First-principles data

Task: estimate the r²SCAN+rVV10 result for tetragonal SrTiO3(001) (SrO termination), clean at the outset, after O→Br exchange of 0.8 O per nm² with 2 Br per O removed (A = 1.21 nm² per surface cell) (remark: from a provisional projection).
Answer: ⟨ICOHP⟩ of intact Sr–O back bonds, before modification, surface Sr sites taking up 1 added Br -0.62 eV and mean ICOHP of the intact Sr–O back bonds after modification, for surface Sr bonded to 1 added Br -0.58 eV